A vanadium atom occupying a silicon lattice site neighboring a magnesium atom occupying a silicon lattice site in 4H-SiC (4H polytype, charge 0, spin 1/2, on the hexagonal site of Si and the quasi-cubic site of Si, about C1 symmetry, nucleus: C with 3 Si at 1.82 to 1.83 Å and 1 Mg at 2.08 Å, 3.43 Å from the atom with the most spin) was studied in r²SCAN on HSE06 geometries (remark: in a test radical the isotropic part was over 25% off the all-electron value), where its isotropic ¹³C hyperfine coupling a equals 23.2 MHz and its axial ¹³C hyperfine coupling b (A∥ = a + 2b) equals 16.3 MHz.